Simulation summary

According to r2SCAN+rVV10, Si2Sb3 (space group C2/m) has a density of 4.69 g/cm3, an energy above the convex hull of competing phases of 141 meV per atom and a cohesive energy of 3.46 eV atom⁻¹.
According to r2SCAN+rVV10, CuMoS2 (space group P2/c) has a density of 5.96 g/cm3, an energy above the convex hull of competing phases of 271 meV per atom and a cohesive energy of 4.54 eV atom⁻¹.
At the r²SCAN level, Nb7O17 (space group C2/c) (remark: the magnetic order is undecided) shows a largest atomic magnetic moment of 0.23 μ_B, a volume magnetization μ_0M of 0.04 T and a magnitude of the spin polarisation P at the Fermi energy of 63 %.
At the r²SCAN level, the (021) facet of Mn3FeTiN4 (space group Cmm2) (remark: perhaps lowered by a distortion) shows a surface energy of 0.99 J/m^2.